orthorhombic Cu2GeSe3 (No. 44), substitutional phosphorus on the copper site (P_Cu), on 1 of 10 sublattice sites; r2SCAN; substitution energy: 2.7 eV
beta-ZnP2 (P21/c), Bi substituting for Zn (site 1 of 2), 1 in 16; PBEsol; substitution energy: 3.2 eV
Ba2HfTe4 (P21/m), V substituting for Hf, 1 in 4; MACE-MPA-0 (machine-learned potential); substitution energy: 1.4 eV
InGaN2 (R3m), O substituting for N (next to 1 Ga and 3 In), 1 in 14; PBEsol; substitution energy: -2.1 eV
Ni9Ge2As (No. 123), substitutional silicon on the germanium site (Si_Ge), on 1 of 8 sublattice sites; HSE06; substitution energy: -0.6 eV
Ca2IrB (No. 160), substitutional aluminum on the boron site (Al_B), on 1 of 13 sublattice sites; r2SCAN (remark: doubtful); substitution energy: -0.5 eV
TiCr2 (No. 227), substitutional sodium on the chromium site (Na_Cr), on 1 of 16 sublattice sites; PBEsol; substitution energy: 5.4 eV
Mg2RhGa (No. 194), substitutional silicon on the gallium site (Si_Ga), on 1 of 8 sublattice sites; r2SCAN; substitution energy: -0.3 eV
Ca4Ag2ZnGa (R-3m), Au substituting for Ag, 1 in 8; r2SCAN; substitution energy: -1.1 eV
InNiO3 (No. 161), substitutional cadmium on the nickel site (Cd_Ni), on 1 of 8 sublattice sites; r2SCAN (remark: doubtful: it includes the strain energy of another functional's geometry); substitution energy: 0.6 eV
TaIr (No. 51), substitutional manganese on the tantalum site (Mn_Ta) (site 2 of 2), on 1 of 12 sublattice sites; PBEsol; substitution energy: 0.6 eV
InGa3P2As2 (No. 38), substitutional sulfur on the arsenic site (S_As), on 1 of 8 sublattice sites; PBEsol; substitution energy: 0.1 eV
kurgantaite (SrCaH2B5O10Cl), substitutional silicon on the boron site (Si_B) (site 5 of 5), on 1 of 10 sublattice sites; r2SCAN; substitution energy: 2.8 eV
In (I4/mmm), Bi substituting for In, 1 in 32; r2SCAN+SOC (remark: doubtful: it includes the strain energy of another functional's geometry); substitution energy: 0.2 eV
CoAl2 (P4/mmm), Si substituting for Al, 1 in 16; PBEsol; substitution energy: 0.0 eV
Sc4SnBiN2 (P-6m2), C substituting for N, 1 in 8; HSE06; substitution energy: 1.8 eV